compound & symmetry & case & method & remark & result \\
\hline
orthorhombic GaAl$_2$AsSb$_2$ & Imm2 & - & DFT-PBEsol & doubtful & average electron effective mass 0.15 m_e \\
orthorhombic Bi$_2$SO$_5$ & Aem2 & neutral O$_\text{i}$ center, supercell size: 32 atoms, reference: pure elements & PBE+D3(BJ) & - & formation enthalpy 0.91 eV \\